Formula	Symmetry	Case	Functional	Remark	Result
monoclinic HfO2	-	Nb_Hf–Ca_Hf pair, charge-state-specific ground-state geometry	DD-r2SCAN	the pair may not be bound; not checked against measurements	transition level above valence band (-2/-3) 5.48 eV; pressure coefficient of the transition level's height above the valence band (-2/-3) 38 meV/GPa; pressure coefficient of the transition level's depth below the conduction band (-2/-3) -30 meV/GPa
rutile SnO2	P4_2/mnm	Ta_Sn–Al_Sn pair, charge-state-specific ground-state geometry	HSE06	not checked against measurements	transition level above valence band (+1/0) 0.39 eV; pressure coefficient of the transition level's height above the valence band (+1/0) -7 meV/GPa; pressure coefficient of the transition level's depth below the conduction band (+1/0) 62 meV/GPa